Computed values

potassium thallium fluoride KTlF₂ (Fm-3m, no. 225) | DFT-r2SCAN | lowest optic-mode frequency ω_opt,min: 51 1/cm | wavenumber span over which the real part of the dielectric function ε_1 is negative, within 30 to 330 cm⁻¹: 209 1/cm
wolframite NbInO₄ | Boltzmann equation in r2SCAN | r2SCAN direction-averaged lattice thermal conductivity κ_L at room temperature: 9.8 W/m·K
BeZnB₂O₅ (P2₁/c, no. 14), temperature: 300 | Boltzmann equation in r2SCAN | mean κ_lat at room temperature obtained by solving the phonon Boltzmann equation with r2SCAN force constants: 7.98 W/m·K | lattice thermal conductivity along the least conductive direction at room temperature (r2SCAN): 6.58 W/m·K | r2SCAN anisotropy ratio (max/min) of the lattice thermal conductivity κ_L at room temperature: 1.5 | mean relative phonon linewidth at room temperature (r2SCAN): 1.3 % | coherence fraction κ_C/(κ_P + κ_C) at room temperature from r2SCAN BTE calculations: 5 %
BaSb₂Te (P4/mmm, no. 123), wavelength: 633, thickness: 10 | DFT-PBEsol | minimum plasma energy over polarizations: 6.53 eV | ω_p,mid/ω_p,max (principal values): 0.95 | reflectance at 633 nm: 73 % | plasmonic figure of merit −ε′/ε″ at 633 nm: 1.13 | L*: 87 | CIE a*: 0.00
SbOBr (C2/m, no. 12) | r2SCAN+D4 | calculated minimum direct energy gap: 2.58 eV
Ra2Pd2Hg (Immm) | DFT-r2SCAN | ρ_calc: 9.72 g/cm³ | energy relative to the most stable decomposition products: 51 meV per atom | crystal binding energy relative to isolated atoms: 2.80 eV/atom | DOS(E_F): 0.65 per eV per atom
Ti3B4 (Immm) | phonons alone in r2SCAN, at 300 K | electron mean free path λ at room temperature (r2SCAN): 12.0 nm
strontium calcium chloride Sr₂CaCl₆ (P-62m, no. 189) | r2SCAN+rVV10 | magnetic moment per atom: 0.00 μB per atom